First-principles data

BaAlSn (#194) by DFT (r2SCAN) -> elastic constant (C11) 93.5 GPa, elastic constant (C12) 26.5 GPa, elastic constant (C13) 21.7 GPa, elastic constant (C33) 51.0 GPa, elastic constant (C44) 31.9 GPa
Pr3GeO5(PO4) (#14) by DFT (r2SCAN) -> elastic constant (C11) 210 GPa, elastic constant (C12) 79.7 GPa, elastic constant (C13) 65.5 GPa, elastic constant (C22) 211 GPa, elastic constant (C23) 53.1 GPa, elastic constant (C33) 208 GPa